Simulation summary

crystal & case & functional & remark & minimum P-Ru distance [Å] & minimum P-Al distance [Å] & Bader charge of the P solute [e] & change in grain boundary normal expansion with respect to the clean boundary [Å] \\
\hline
RuAl (CsCl-type) Σ9[1$\bar{1}$0](221) STGB with P on Ru sites & solute concentration per unit boundary area: 3.75 nm⁻² & r²SCAN & the solute changed the boundary's structure & 2.31 & 2.43 & -0.94 & 0.19 \\